formula, symmetry, method, remark, result
Tl2Ni3PtSe6, "P-3m1, No. 164", DFT (r2SCAN), -, hole mass (in the ab plane) 1.2 m_e; hole mass (along c) 0.31 m_e
Sc12Mn5C15, "P-62m, No. 189", DFT (r2SCAN), -, "electrons per atom (filled shells, Sc 3d) 1.7; band centre from the Fermi level (filled shells, Sc 3d) -2.81 eV; electrons per atom (filled shells, Mn 3d) 5.7; band centre from the Fermi level (filled shells, Mn 3d) -2.64 eV; electrons per atom (filled shells, C 2p) 3.3; band centre from the Fermi level (filled shells, C 2p) -3.72 eV"
Rh4GaSi3, R3, DFT (r2SCAN), -, absorption of a small sphere in water (400 to 700 nm) 9.2 μm²/μm³; absorption of a small sphere in water (700 to 1350 nm) 5.9 μm²/μm³
LiIn2CrF6, "Fm-3m, No. 225", hybrid DFT (HSE06), -, sizes of the largest moments within atomic spheres (Cr) 2.45 μB
ZrFeP, "P4/nmm, No. 129", DFT (r2SCAN), -, field gradient Vzz (P) 1.97 ×10²¹ V/m²; field gradient's asymmetry (P) 0.00
LaZn2, "P63/mmc, No. 194", DFT (r2SCAN), -, field gradient Vzz (La) 5.44 ×10²¹ V/m²; field gradient's asymmetry (La) 0.00; quadrupole coupling size (La) 27.1 MHz; highest NQR line (La) 5.80 MHz
YB5O9, P21/c, DFT (r2SCAN), -, electron density of states mass 4.4 m_e; effective density of conduction states at 300 K 2.4e+20 per cm³; distance to the next conduction band 0.00 eV; hole mass 7.1 m_e; hole density of states mass 9.3 m_e; effective density of valence states at 300 K 7.1e+20 per cm³
Y3Pt4In7, C2/m, DFT (r2SCAN), -, nearest neighbours (Pt–In) 2.66 Å; nearest neighbours (Y–Pt) 3.11 Å
Sc3Ni3Zn, "Cmcm, No. 63", DFT (r2SCAN), -, resistivity times mean free path along worst axis 32.0 ×10⁻¹⁶ Ω m²
K5H3S5O14, "C2/m, No. 12", DFT (r2SCAN), -, electron mass (along b) 5.1 m_e; electron mass (at 8° from [10−1]) 39 m_e
LaZnIn, "P63/mmc, No. 194", DFT (r2SCAN), "metallic, and in good metals electrons carry most of the heat", bulk over shear modulus 2.48; longitudinal sound speed 3.56 km/s; transverse sound speed 1.82 km/s; mean sound speed 2.04 km/s; Debye temperature 207 K; minimum lattice thermal conductivity 0.47 W/(m K)
Sc12Os3Br16, "P-1, No. 2", r2SCAN+rVV10, -, mean Bader charge (Sc) 1.63 e; mean Bader charge (Os) -2.67 e; mean Bader charge (Br) -0.72 e
SrBiMn2O6, Cm, r2SCAN+U, -, elastic constant (C11) 200 GPa; elastic constant (C12) 101 GPa; elastic constant (C13) 103 GPa; elastic constant (C22) 233 GPa; elastic constant (C23) 111 GPa; elastic constant (C33) 228 GPa
Pb3O2I2, "Pnma, No. 62", r2SCAN+rVV10, -, nearest neighbours (Pb–O) 2.24 Å; nearest neighbours (Pb–I) 3.20 Å
InGeF3, "Cm, No. 8", r2SCAN+rVV10, -, electron mass (along b) 0.75 m_e; electron mass (at 10° from [101]) 0.85 m_e; electron mass (at 23° from [10−1]) 1.4 m_e
Rb2Cd3ScF12, R-3m, DFT (r2SCAN), -, states at the Fermi level per eV per atom of its element (Cd 4d) 0.18; states at the Fermi level per eV per atom of its element (Sc 3d) 0.005; states at the Fermi level per eV per atom of its element (F 2p) 0.15
ScTiIn2, "P4/mmm, No. 123", DFT (r2SCAN), -, bulk modulus 82 GPa
NaBa3RuO6, "R-3c, No. 167", DFT (r2SCAN), -, mean Bader charge (Na) 0.86 e; mean Bader charge (Ba) 1.55 e; mean Bader charge (Ru) 2.02 e; mean Bader charge (O) -1.25 e
CsAuBr2, R-3m, r2SCAN+rVV10 shifted to the HSE06 gap, -, refractive index at 589 nm (across c) 1.55; refractive index at 589 nm (along c) 1.75
Li2ThS3, "C2/m, No. 12", DFT (r2SCAN), -, mean Bader charge (Li) 0.91 e; mean Bader charge (Th) 2.35 e; mean Bader charge (S) -1.39 e
Mg3Pd2Zn3, "Cmcm, No. 63", DFT (r2SCAN), -, interband ε2 (0.5 eV) 111; interband ε2 (0.75 eV) 66; interband ε2 (1 eV) 43; interband ε2 (1.25 eV) 25; interband ε2 (1.5 eV) 16; interband ε2 (2 eV) 8.5
Ca3PtGa3Si2, "P-62m, No. 189", DFT (r2SCAN), -, mean interband ε2 from 800 to 2500 nm 17
Ba3Sn2Sb2, "C2/m, No. 12", hybrid DFT (HSE06), -, calculated least direct gap 0.18 eV; calculated band gap with spin-orbit coupling 0.05 eV; calculated least direct gap with spin-orbit coupling 0.05 eV
Ba3Mg2Bi4, "C2/m, No. 12", r2SCAN+rVV10, -, colour CIELAB (L*) 70; colour CIELAB (a*) -1; colour CIELAB (b*) -4; colour CIELAB (C*) 4
Co2NiSi, "I-4m2, No. 119", DFT (r2SCAN), -, site moments (Ni) 0.23 μB; site moments (Si) -0.05 μB
C10H10Cl2CoN2O2, "C2/c, No. 15", r2SCAN+rVV10, -, nearest neighbours (N–H) 1.02 Å; nearest neighbours (H–C) 1.08 Å; nearest neighbours (C–O) 1.29 Å; nearest neighbours (Co–O) 1.94 Å; nearest neighbours (Co–Cl) 2.26 Å
Fr2CoF6, Fm-3m, r2SCAN+U shifted to the HSE06 gap, -, refractive index at long wavelengths 1.59; electronic permittivity 2.54; refractive index at 589 nm 1.62; Abbe number 32; onset of direct absorption at 1 per μm 4.47 eV; calculated onset above band gap 0.77 eV
BiInTeO6, "P-31c, No. 163", DFT (r2SCAN), -, quadrupole coupling size (O) 6.54 MHz; highest NQR line (O) 1.76 MHz
SrSc2O4, "Fd-3m, No. 227", DFT (r2SCAN), -, mean Bader basin volume (Sr) 18.6 Å³; mean Bader basin volume (Sc) 8.7 Å³; mean Bader basin volume (O) 15.8 Å³
C9H8N2O2S, "P21, No. 4", hybrid DFT (HSE06), -, calculated band gap 4.5 eV
SnGeS2, "Pmm2, No. 25", DFT (r2SCAN), -, sunlight absorbed by an opaque piece 53 %; daylight through a 10 nm film 19 %; width of hyperbolic range 0.00 eV; mean interband ε2 from 800 to 2500 nm 7.9
Cs2NaHgF6, "Fm-3m, No. 225", DFT (r2SCAN), -, magnetisation 0.065 T; spin polarisation at Fermi level -100 %